DFT results

With r²SCAN on r²SCAN+rVV10 geometries, we obtain for a surface Ir atom (bonded to H and 9 Ir; 1.2 Å below the adsorbate-free surface's top heavy atom) beside the adsorbed product of the step Pt(MeCp)Me3 → C9H15Pt* + H* (Pt(MeCp)Me3 dissociates at a C-H bond of the ring's methyl) on Ir(111) surface with a 1/4 ML (2×2) oxygen overlayer in fcc hollow sites (at a coverage of 0.98/nm²) (remark: the product may have lower forms) an atoms-in-molecules (AIM) charge on Ir in the ground state of -0.02 e and a Bader charge of Ir with the core hole (hole charge included) of -0.21 e.